When a Sc$_5$Pd$_4$Si$_6$(011) slab (No. 71) (Pd termination above Si and, on the other side, ScSi termination above Sc) is calculated with r2SCAN meta-GGA, the mean surface excess energy per unit area is 1.56 J/m^2 and the mean direction-averaged surface stress (tensile positive) is 0.9 N/m.
We ran r2SCAN meta-GGA on the (001) surface of Fe3CoAl4 (P4/mmm) (ending in Fe over Al and Co and, on the other side, ending in Al over Fe, Al, Fe, Al and Co) and found that its mean surface excess energy per unit area is 2.67 J/m^2 and its mean direction-averaged surface stress (tensile positive) is 1.8 N/m.
When the (100) face of Ba2Cu3O6Sm (P4/mmm) (terminated by Cu0.5O (out of Cu3O4), with Ba2SmO2 beneath and, on the other side, terminated by Cu2.5O3 (out of Cu3O4), with Ba2SmO2 beneath) is calculated with r2SCAN meta-GGA, the mean surface excess energy per unit area is 1.12 J/m^2 and the mean direction-averaged surface stress (tensile positive) is 1.1 N/m.
When a LuIr$_3$B$_2$(11$\bar{2}$1) slab (No. 191) (Ir termination above LuIr$_2$B$_2$ and, on the other side, LuIr$_2$B$_2$ termination above Ir) is calculated with r2SCAN meta-GGA, the mean surface excess energy per unit area is 2.03 J/m^2 and the mean direction-averaged surface stress (tensile positive) is 3.5 N/m.
We ran r2SCAN meta-GGA on a V$_4$Al$_{23}$(0001) slab (No. 194) (half a layer of Al termination above V and, on the other side, half a layer of Al termination above 4 Al) and found that its mean surface excess energy per unit area is 1.36 J/m^2 and its mean direction-averaged surface stress (tensile positive) is 1.4 N/m.
When a Cu$_2$AlSe$_2$S(001) slab (No. 9) (Se$_2$S termination above CuAl and, on the other side, Cu termination above CuAl) is calculated with r2SCAN meta-GGA, the mean surface excess energy per unit area is 0.57 J/m^2 and the mean direction-averaged surface stress (tensile positive) is 0.0 N/m.
We ran r²SCAN+rVV10 on the (101) surface of In2BiSb (I-42d) (ending in half a plane of In over Bi) and found that its mean surface excess energy per unit area is 0.67 J/m^2 and its mean direction-averaged surface stress (tensile positive) is 0.9 N/m.
We ran r2SCAN meta-GGA on a Ti$_4$Al$_2$CN(10$\bar{1}$1) slab (No. 164) (Ti termination above C and, on the other side, Al termination above Ti and N) and found that its mean surface excess energy per unit area is 2.16 J/m^2 and its mean direction-averaged surface stress (tensile positive) is 1.5 N/m.